B2 MoW in Pm-3m | GGA-PBEsol | speed of sound (longitudinal, polycrystalline): 5.752 km/s | aggregate shear-wave velocity V_S: 3.091 km/s | Debye temperature from elastic constants: 411.9 K
zinc-blende BeS in F-43m, No. 216, +0.5% uniaxial strain along [110] | GGA-PBEsol | speed of sound (longitudinal, polycrystalline): 8.763 km/s | aggregate shear-wave velocity V_S: 5.241 km/s | Debye temperature from elastic constants: 713.3 K